Simulation summary

## Ir2CrAl (I4/mmm)
r2SCAN meta-GGA results
ρλ product along the least favorable axis: 45.9 ×10⁻¹⁶ Ω m²

## tetragonal Sr5In4Ga intermetallic (P4/mmm)
r2SCAN meta-GGA results
ρλ product along the least favorable axis: 17.2 ×10⁻¹⁶ Ω m²

## tetragonal Hf2Pt9In intermetallic (P4/mmm)
r2SCAN meta-GGA results
ρλ product along the least favorable axis: 33.8 ×10⁻¹⁶ Ω m²

## Cu6MgS6 (R-3m)
r2SCAN meta-GGA results
ρλ product along the least favorable axis: 137 ×10⁻¹⁶ Ω m²

## monoclinic Ba3CuGa2 intermetallic (C2/c)
r2SCAN meta-GGA results
ρλ product along the least favorable axis: 66.3 ×10⁻¹⁶ Ω m²

## tetragonal Sc2CuZn intermetallic (P4/mmm)
r2SCAN meta-GGA results
ρλ product along the least favorable axis: 13.2 ×10⁻¹⁶ Ω m²

## PtCu2Sn4 (R-3m)
r2SCAN meta-GGA results
ρλ product along the least favorable axis: 13.1 ×10⁻¹⁶ Ω m²

## monoclinic Mg2Ag5Au5 intermetallic (C2/m)
r2SCAN meta-GGA results
ρλ product along the least favorable axis: 12.9 ×10⁻¹⁶ Ω m²

## orthorhombic C4SiTi6 (Cmcm)
r2SCAN meta-GGA results
ρλ product along the least favorable axis: 34.9 ×10⁻¹⁶ Ω m²

## tetragonal lanthanum osmium silver carbide La2OsAgC (P4/mmm)
r2SCAN meta-GGA results
ρλ product along the least favorable axis: 19.3 ×10⁻¹⁶ Ω m²

## VCo2Rh (P4/mmm)
r2SCAN meta-GGA results
ρλ product along the least favorable axis: 13.4 ×10⁻¹⁶ Ω m²
spin polarization of the current: -61 %

## hexagonal Mg5In intermetallic (P-62m)
r2SCAN meta-GGA results
ρλ product along the least favorable axis: 10.5 ×10⁻¹⁶ Ω m²

## tetragonal Y4Ir3Ga16 intermetallic (P4/mmm)
r2SCAN meta-GGA results
ρλ product along the least favorable axis: 78.3 ×10⁻¹⁶ Ω m²

## tetragonal VCr3Pt12 intermetallic (P4/mmm)
r2SCAN meta-GGA results
ρλ product along the least favorable axis: 11.9 ×10⁻¹⁶ Ω m²
spin polarization of the current: 14 %

## hexagonal LaPd2Cu3 intermetallic (P6/mmm)
r2SCAN meta-GGA results
ρλ product along the least favorable axis: 27.4 ×10⁻¹⁶ Ω m²

## orthorhombic hafnium zinc oxide Hf3ZnO (Cmcm)
r2SCAN meta-GGA results
ρλ product along the least favorable axis: 41.8 ×10⁻¹⁶ Ω m²

## hexagonal Pd2InGa intermetallic (P63/mmc)
r2SCAN meta-GGA results
ρλ product along the least favorable axis: 25.6 ×10⁻¹⁶ Ω m²

## Ta5Te8 (C2/m)
r²SCAN+rVV10 results
ρλ product along the least favorable axis: 98.8 ×10⁻¹⁶ Ω m²
spin polarization of the current: 3 %

## orthorhombic YSc5Ir6 intermetallic (Cmmm)
r2SCAN meta-GGA results
ρλ product along the least favorable axis: 32.3 ×10⁻¹⁶ Ω m²

## tetragonal lanthanum cobalt nickel carbide La2CoNiC (P4/mmm)
r2SCAN meta-GGA results
ρλ product along the least favorable axis: 27.7 ×10⁻¹⁶ Ω m²

## rhombohedral La4Zn3Al intermetallic (R-3m)
r2SCAN meta-GGA results
ρλ product along the least favorable axis: 18.6 ×10⁻¹⁶ Ω m²

## hexagonal nickel tantalum selenide Ni2Ta9Se6 (P-62m)
r2SCAN meta-GGA results
ρλ product along the least favorable axis: 208 ×10⁻¹⁶ Ω m²

## orthorhombic Mg3AuSn intermetallic (Pmma)
r2SCAN meta-GGA results
ρλ product along the least favorable axis: 18.9 ×10⁻¹⁶ Ω m²

## orthorhombic titanium manganese germanide Ti3Mn4Ge4 (Immm)
r2SCAN meta-GGA results
ρλ product along the least favorable axis: 43.7 ×10⁻¹⁶ Ω m²
spin polarization of the current: 13 %